Simulation summary

When hexagonal BaLi2Si (barium lithium silicide) (P63/mmc) is calculated with DFT (PBEsol), the density of states within about 0.2 eV of the Fermi level is 0.293 states/eV per atom. When FeNiSi (P63/mmc) is calculated with mBEEF, the density of states within about 0.2 eV of the Fermi level is 0.759 states/eV per atom, the spin polarisation near the Fermi level is -61.28 % and the largest spin moment on one atom is 2.463 μB.